| Formula | Symmetry | Case | Theory | Remark | Result |
|---|---|---|---|---|---|
| tetragonal Ca2Pt3PdAl4 | P-4m2 | neutral v(Pt) center (5-fold site), simulation box of 30 atoms | DFT (PBEsol) | - | density of electronic states g(E) within roughly 0.4 eV on either side of the Fermi level 0.510 states/eV per atom |
| rhombohedral Hf6TiN7 | R-3 | neutral v(N) center (next to 5 Hf and 1 Ti), simulation box of 28 atoms | HSE06 hybrid DFT | - | density of electronic states g(E) within roughly 0.4 eV on either side of the Fermi level 0.297 states/eV per atom |
| 1T-tantalum disulfide | - | Sn(Ta) center, 1 out of 18 | optB88-vdW | doubtful: the cells may differ in a second way, such as a distortion that only some of them made, so their differences needn't come from the stated change | density of electronic states g(E) within roughly 0.4 eV on either side of the Fermi level 0.441 states/eV per atom |
| orthorhombic TiMo5IrAg | Pmm2 | - | vdW-DF-cx | - | density of electronic states g(E) within roughly 0.4 eV on either side of the Fermi level 0.997 states/eV per atom |
| cubic MgRhNiIn | F-43m | neutral In(Ni) center, simulation box of 32 atoms | r2SCAN meta-GGA | - | density of electronic states g(E) within roughly 0.4 eV on either side of the Fermi level 0.455 states/eV per atom |
| hexagonal hafnium lead carbide | P63/mmc | Si(C) center, 1 out of 8 | TM | - | density of electronic states g(E) within roughly 0.4 eV on either side of the Fermi level 0.392 states/eV per atom |
| Ca2ZnGa4Al3 | C222 | In substituting for Ga (site 2 of 3), 1 in 12 | DFT (PBEsol) | - | density of electronic states g(E) within roughly 0.4 eV on either side of the Fermi level 0.239 states/eV per atom |
| RhNi2Al3 | P4/mmm | Li substituting for Ni, 1 in 8 | r2SCAN meta-GGA | - | density of electronic states g(E) within roughly 0.4 eV on either side of the Fermi level 0.360 states/eV per atom |
| trigonal SrAlSi2 | P-3m1 | Sn(Al) center, 25% Sn doping | r2SCAN+D3(BJ)-ATM | - | density of electronic states g(E) within roughly 0.4 eV on either side of the Fermi level 0.263 states/eV per atom |
| monoclinic TiNb2Si3Ge3 | C2 | - | optB86b-vdW | - | density of electronic states g(E) within roughly 0.4 eV on either side of the Fermi level 0.308 states/eV per atom |
| cubic MnCo2Sn | Fm-3m | Ga(Co) center, 25% Ga doping | HSE12 | - | density of electronic states g(E) within roughly 0.4 eV on either side of the Fermi level 0.185 states/eV per atom; spin polarization near the Fermi level 1.87 %; net spin magnetic moment per cell 13.31 μ_B; highest spin magnetic moment among all atomic sites 4.197 μ_B |
| HgSb2 | P-3m1 | Bi substituting for Sb, 8.33% Bi | TM | - | density of electronic states g(E) within roughly 0.4 eV on either side of the Fermi level 0.351 states/eV per atom |
| tetragonal La2Pt3InGe4 | P-4m2 | neutral La(Pt) center (4-fold site), simulation box of 30 atoms | r2SCAN meta-GGA | - | density of electronic states g(E) within roughly 0.4 eV on either side of the Fermi level 0.372 states/eV per atom |
| hexagonal SrAuSi | P-6m2 | Cd(Au) center, 1 out of 8 | DFT (PBEsol) | - | density of electronic states g(E) within roughly 0.4 eV on either side of the Fermi level 0.527 states/eV per atom |
| monoclinic Li2BaCd2Ge2 | C2/m | - | r2SCAN meta-GGA | - | density of electronic states g(E) within roughly 0.4 eV on either side of the Fermi level 0.228 states/eV per atom |
| Li2CaZrAs4 | P4mm | - | rev-vdW-DF2 | - | density of electronic states g(E) within roughly 0.4 eV on either side of the Fermi level 0.274 states/eV per atom |
| MgSc2Ni | P4/mmm | - | HSE06 hybrid DFT | - | density of electronic states g(E) within roughly 0.4 eV on either side of the Fermi level 0.530 states/eV per atom |
| trigonal Si5C3 | P3m1 | - | optB88-vdW | - | density of electronic states g(E) within roughly 0.4 eV on either side of the Fermi level 0.211 states/eV per atom |
| trigonal SnPt3SSe7 | P3m1 | neutral v(Pt) center (site 3 of 3), simulation box of 48 atoms | DFT-LDA | - | density of electronic states g(E) within roughly 0.4 eV on either side of the Fermi level 0.308 states/eV per atom |
| Ca3Pt8In | R3m | Cd substituting for In, 1 in 4 | DFT (PBEsol) | - | density of electronic states g(E) within roughly 0.4 eV on either side of the Fermi level 0.483 states/eV per atom |
| tetragonal CaMg4Sn3 | P4/mmm | - | DFT (PBEsol) | - | density of electronic states g(E) within roughly 0.4 eV on either side of the Fermi level 0.284 states/eV per atom |
| Ba4CuPt7 | Cmm2 | close pair | r2SCAN+SOC | - | density of electronic states g(E) within roughly 0.4 eV on either side of the Fermi level 0.445 states/eV per atom |
| cubic PdIn | Pm-3m | Al(Pd) center, 1 out of 16 | r2SCAN meta-GGA | - | density of electronic states g(E) within roughly 0.4 eV on either side of the Fermi level 0.309 states/eV per atom |
| orthorhombic Sr2Ag3Zn4Sn | C222 | - | DFT (PBEsol) | - | density of electronic states g(E) within roughly 0.4 eV on either side of the Fermi level 0.449 states/eV per atom |
| IrAl2O6 | P42/mnm | - | r2SCAN meta-GGA | - | density of electronic states g(E) within roughly 0.4 eV on either side of the Fermi level 0.387 states/eV per atom |
| hexagonal Ba4PdCuZn2 | P-6m2 | - | r2SCAN meta-GGA | - | density of electronic states g(E) within roughly 0.4 eV on either side of the Fermi level 0.839 states/eV per atom |
| La2PtCu3Al4 | C222 | - | MS-B86bl | - | density of electronic states g(E) within roughly 0.4 eV on either side of the Fermi level 0.640 states/eV per atom |
| cubic PdCu4In | F-43m | Fe(Cu) center, 1 out of 16 | DFT-LDA | - | density of electronic states g(E) within roughly 0.4 eV on either side of the Fermi level 0.478 states/eV per atom; spin polarization near the Fermi level -23.85 %; net spin magnetic moment per cell 3.096 μ_B; highest spin magnetic moment among all atomic sites 2.603 μ_B |
| TcCl3 | C2/m | - | rev-vdW-DF2 | - | density of electronic states g(E) within roughly 0.4 eV on either side of the Fermi level 0.693 states/eV per atom |
| tetragonal CrPd2Ag | P4/mmm | - | r2SCAN meta-GGA | - | density of electronic states g(E) within roughly 0.4 eV on either side of the Fermi level 0.680 states/eV per atom; spin polarization near the Fermi level 59.67 %; modulus of rigidity (Hill average) 55.95 GPa; E_Hill 148.2 GPa; C11 193.6 GPa; C12 98.09 GPa |
| trigonal ZrTaNb4N6 | P3m1 | neutral Ta(Zr) center, simulation box of 48 atoms | r2SCAN meta-GGA | - | density of electronic states g(E) within roughly 0.4 eV on either side of the Fermi level 0.236 states/eV per atom |
| ZrPt2Se6 | P-3m1 | V substituting for Zr, 1 in 4 | rev-vdW-DF2 | - | density of electronic states g(E) within roughly 0.4 eV on either side of the Fermi level 0.248 states/eV per atom; spin polarization near the Fermi level 35.22 %; net spin magnetic moment per cell 1.726 μ_B; highest spin magnetic moment among all atomic sites 1.588 μ_B |